At the PBE level, neutral Ga on the Al site (Ga_Al) in ScGa2AlO6 (R3) (40-atom cell, from the pure elements) shows a formation energy of 2.97 eV. According to PBE, a (11-20)-oriented surface of PtAg (P-6m2) (4.2 Å film) has a mean distance to the nearest neighbour of 2.704 Å, a distance between the film's outermost nuclei of 2.901 Å and a shortest distance between two atoms of 2.530 Å. According to PBEsol, Ag substituting for Cd (site 2 of 2) in CdHgZnS3 (P3m1) (16.7% Ag) (remark: doubtful) has a net spin moment of the cell of 0.001 μB and a largest spin moment on one atom of 0.000 μB. At the PBEsol level, WPN (P3m1) shows a volume of 12.1 Å³/atom. At the r²SCAN level, a (110)-oriented surface of fluorite-type scandium dihydride (8.4 Å film) shows a surface energy of 1.36 J/m2. According to PBE, a (0001)-oriented surface of Mo2P2O (R-3m) (12.4 Å film) has a work function of 4.77 eV. According to LDA, TaNbN2 (P-6) has a density of states within about 0.4 eV of the Fermi level of 0.130 states/eV per atom. According to LDA, the (100) surface of TaAs (I41md) (5.1 Å film) has a surface energy of 2.74 J/m2. At the PBE level, the (100) surface of ZnSnN2 (Pca21) (8.9 Å film) shows a surface energy of 1.10 J/m2. According to r²SCAN+D3(BJ), a sheet of Bi2InSbTe6 (Cm) (1 layer) has a mean distance to the nearest neighbour of 2.996 Å, a height between the outermost atoms of 7.435 Å, a lattice constant a of 4.318 Å and a lattice constant b of 7.482 Å. At the WC level, a neutral vacant Ge site (Va_Ge) (site 2 of 2) in GeSi2N4 (Pm) (28-atom cell) shows a calculated widest gap near the Fermi level of 2.809 eV and a calculated gap between filled and empty levels of 0.000 eV. According to r²SCAN, a two-dimensional (2D) nanosheet of ZrSnS2Se2 (Pm) (2 layers) (remark: doubtful) has a work function of 6.08 eV.